crystal; symmetry; case; functional; result
Sb4Se3Te3; C2/m; (010) facet, 8.3 Å thick film; PBE; "average nearest-neighbor distance 2.690 Å; vertical distance between the film's topmost and bottommost nuclei 9.176 Å; shortest nearest-neighbor distance 2.582 Å"
wurtzite AlSb; P63mc; (11-20) surface, 10.9 Å film; PBEsol; "average nearest-neighbor distance 2.651 Å; vertical distance between the film's topmost and bottommost nuclei 9.159 Å; shortest nearest-neighbor distance 2.623 Å"
LuTiO3Cl; C2/m; (100) facet, 9.5 Å thick film; PBE; "average nearest-neighbor distance 2.043 Å; vertical distance between the film's topmost and bottommost nuclei 8.655 Å; shortest nearest-neighbor distance 1.823 Å"
zinc-blende ZnO; -; (110) facet, 9.7 Å thick film; PBEsol; "average nearest-neighbor distance 1.921 Å; vertical distance between the film's topmost and bottommost nuclei 8.084 Å; shortest nearest-neighbor distance 1.852 Å"
zinc-blende GaAs; F-43m; (110) facet, 8.0 Å thick film; r²SCAN; "average nearest-neighbor distance 2.434 Å; vertical distance between the film's topmost and bottommost nuclei 6.511 Å; shortest nearest-neighbor distance 2.420 Å"
NbP; I41md; (110) facet, 5.9 Å thick film; r²SCAN; "average nearest-neighbor distance 2.459 Å; vertical distance between the film's topmost and bottommost nuclei 4.837 Å; shortest nearest-neighbor distance 2.368 Å"
ScSbSeTe2; R3m; freestanding sheet, number of layers: 2; PBE+D3(BJ); "average nearest-neighbor distance 2.843 Å; geometric thickness (center to center of the outermost atoms) 16.79 Å; mean spacing of neighbouring layers 9.869 Å"
GdFe2Ge2; I4/mmm; (100) facet, 8.0 Å thick film; PBEsol; "average nearest-neighbor distance 2.428 Å; vertical distance between the film's topmost and bottommost nuclei 6.579 Å; shortest nearest-neighbor distance 2.309 Å"
ScInN2; R-3m; (11-20) surface, 9.8 Å film; PBEsol; "average nearest-neighbor distance 2.151 Å; vertical distance between the film's topmost and bottommost nuclei 8.031 Å; shortest nearest-neighbor distance 2.061 Å"
PtCoAl; I4mm; (100) facet, 5.5 Å thick film; PBEsol; "average nearest-neighbor distance 2.387 Å; vertical distance between the film's topmost and bottommost nuclei 4.088 Å; shortest nearest-neighbor distance 2.149 Å"
InAlP2; R3m; (11-20) facet, 9.9 Å thick film; r²SCAN; "average nearest-neighbor distance 2.411 Å; vertical distance between the film's topmost and bottommost nuclei 8.855 Å; shortest nearest-neighbor distance 2.301 Å"
ZrCuSiP; P4/nmm; (100) surface, 3.6 Å film; PBEsol; "average nearest-neighbor distance 2.367 Å; vertical distance between the film's topmost and bottommost nuclei 2.768 Å; shortest nearest-neighbor distance 2.272 Å"
Hf2ZrPtS8; -; freestanding sheet; PBEsol; "average nearest-neighbor distance 2.463 Å; geometric thickness (center to center of the outermost atoms) 2.935 Å; unit-cell parameter a 7.071 Å; unit-cell parameter b 12.29 Å; mean interatomic distance between zirconium and its 6 nearest neighbouring atoms 2.548 Å; mean interatomic distance between platinum and its 6 nearest neighbouring atoms 2.425 Å"
ZrTi2N3; I4/mmm; (110) facet, 6.6 Å thick film; PBE; "average nearest-neighbor distance 2.083 Å; vertical distance between the film's topmost and bottommost nuclei 4.665 Å; shortest nearest-neighbor distance 1.994 Å"
CsCNS; -; (100) film, about 8 Å thick, with Te for the outermost S; PBE; "average nearest-neighbor distance 1.858 Å; geometric thickness (center to center of the outermost atoms) 8.670 Å; nearest-neighbour separation between a substitutional atom and the host film 2.021 Å"
WSSe; P-3m1; freestanding sheet, number of layers: 4; r²SCAN+D3(BJ); "average nearest-neighbor distance 2.450 Å; geometric thickness (center to center of the outermost atoms) 22.30 Å; mean spacing of neighbouring layers 6.339 Å"
CoNiSi; Pnma; (100) surface, 7.4 Å film; PBEsol; "average nearest-neighbor distance 2.272 Å; vertical distance between the film's topmost and bottommost nuclei 6.482 Å; shortest nearest-neighbor distance 2.232 Å"
SnSb2Se2Te2; R3m; sheet, 2 layers; PBE+D3(BJ); "average nearest-neighbor distance 2.930 Å; geometric thickness (center to center of the outermost atoms) 23.89 Å; mean spacing of neighbouring layers 13.31 Å"
HfTiGe2Si2; C2; (100) surface, 4.3 Å film; PBEsol; "average nearest-neighbor distance 2.503 Å; vertical distance between the film's topmost and bottommost nuclei 2.629 Å; shortest nearest-neighbor distance 2.435 Å"
VWN2; Imm2; (100) facet, 7.0 Å thick film; PBEsol; "average nearest-neighbor distance 2.038 Å; vertical distance between the film's topmost and bottommost nuclei 5.415 Å; shortest nearest-neighbor distance 1.965 Å"
wurtzite GaN; P63mc; (10-10) facet, 11.2 Å thick film; PBE; "average nearest-neighbor distance 1.911 Å; vertical distance between the film's topmost and bottommost nuclei 9.270 Å; shortest nearest-neighbor distance 1.829 Å"
LiBi; P4/mmm; (110) facet, 4.7 Å thick film; PBEsol; "average nearest-neighbor distance 2.915 Å; vertical distance between the film's topmost and bottommost nuclei 2.069 Å; shortest nearest-neighbor distance 2.915 Å"
InGaSeTe; Cm; freestanding sheet, layer count 1; PBE+D3(BJ); "average nearest-neighbor distance 2.595 Å; geometric thickness (center to center of the outermost atoms) 5.664 Å; unit-cell parameter a 4.043 Å; unit-cell parameter b 7.014 Å"
anosovite-type Ta3N5; -; (001) facet, 10.3 Å thick film; PBE; "average nearest-neighbor distance 1.960 Å; vertical distance between the film's topmost and bottommost nuclei 9.165 Å; shortest nearest-neighbor distance 1.859 Å"
CuO; -; (101)-oriented film, ca. 8 Å thick, outermost oxygen exchanged for selenium; PBEsol; "average nearest-neighbor distance 1.966 Å; geometric thickness (center to center of the outermost atoms) 7.941 Å; nearest-neighbour separation between a substitutional atom and the host film 2.242 Å"
KNi2Se2; I4/mmm; (100) facet, 3.9 Å thick film; PBEsol; "average nearest-neighbor distance 2.442 Å; vertical distance between the film's topmost and bottommost nuclei 3.032 Å; shortest nearest-neighbor distance 2.224 Å"
Mo2AsP; Pmc21; (010) surface, 6.4 Å film; PBE; "average nearest-neighbor distance 2.394 Å; vertical distance between the film's topmost and bottommost nuclei 5.087 Å; shortest nearest-neighbor distance 2.347 Å"
Sn2BiNbO6; R3; freestanding sheet, number of layers: 2; r²SCAN+rVV10; "average nearest-neighbor distance 2.064 Å; geometric thickness (center to center of the outermost atoms) 11.08 Å; mean spacing of neighbouring layers 6.673 Å"
bcc Fe; Im-3m; (111) surface, 4.0 Å film; PBEsol; "average nearest-neighbor distance 2.301 Å; vertical distance between the film's topmost and bottommost nuclei 3.061 Å; shortest nearest-neighbor distance 2.275 Å"
PtTe; R-3m; freestanding sheet, layer count 1; PBE+D3(BJ); "average nearest-neighbor distance 2.604 Å; geometric thickness (center to center of the outermost atoms) 4.036 Å; unit-cell parameter a 3.940 Å"
SrCu2Ga; R-3m; (11-20) facet, 6.4 Å thick film; PBEsol; "average nearest-neighbor distance 2.588 Å; vertical distance between the film's topmost and bottommost nuclei 4.452 Å; shortest nearest-neighbor distance 2.416 Å"
Ta5VC6; C2/m; (100) facet, 19.8 Å thick film; LDA; "average nearest-neighbor distance 2.132 Å; vertical distance between the film's topmost and bottommost nuclei 17.63 Å; shortest nearest-neighbor distance 2.027 Å"